{"formula": "Ba2Zn", "case": "(110) film, about 12 Å thick", "xc": "HSE12", "work function φ [eV]": 2.45}
{"formula": "ordered Hf₀.₇₅Zr₀.₂₅C", "sg": "P4/mmm, tetragonal", "case": "(110) surface plane, 6.9 Å film", "xc": "r²SCAN+rVV10+SOC", "work function φ [eV]": 3.85}
{"formula": "Fe₃Al₂B₂", "sg": "Cmmm, orthorhombic", "case": "(110) surface plane, 5.7 Å film", "xc": "r2SCAN", "remark": "doubtful", "work function φ [eV]": 4.54}
{"formula": "LaY₄Al₂", "sg": "R3̄m, rhombohedral", "case": "(112̄0) surface plane, 8.0 Å film", "xc": "r²SCAN+SOC", "work function φ [eV]": 3.41}
{"formula": "Ti₃MnPd₄", "sg": "P4/mmm, tetragonal", "case": "(110) surface plane, 4.4 Å film", "xc": "PBEsol", "remark": "doubtful", "work function φ [eV]": 4.32}
{"formula": "Ag₅Al", "case": "slab model of the (112̄0) surface, about 9 Å thick ({110} on the underlying cubic axes), with Au for the outermost Ag", "xc": "HSE06", "work function φ [eV]": 4.69}
{"formula": "ScHfAg", "sg": "Pnma, orthorhombic", "case": "(001) surface plane, 6.0 Å film", "xc": "rMS-RPBEl", "work function φ [eV]": 3.50}
{"formula": "Pt4AuSn", "sg": "P21/m", "case": "(001) surface, 6.9 Å film", "xc": "r2SCAN", "work function φ [eV]": 5.19}